DFT results

Within r2SCAN, Be4 Ni2 Si1 in P6_3mc is found to have an unscreened intraband plasma energy of 2.44 eV, a smallest principal value of unscreened ħω_p of 2.34 eV, a lowest bulk plasmon energy of 21.30 eV, a solar absorptivity of the opaque material of 44 %, a daylight transmittance of a 10 nm film of 17 % and a hyperbolic window width of 0.00 eV. Within r2SCAN, Ag3 Pt1 in C2/m is found to have an unscreened intraband plasma energy of 6.68 eV, a smallest principal value of unscreened ħω_p of 6.22 eV, a Q_LSP (−ε′/ε″) at 633 nm of 0.55, a solar absorptivity of the opaque material of 32 %, a daylight transmittance of a 10 nm film of 32 % and a hyperbolic window width of 0.00 eV.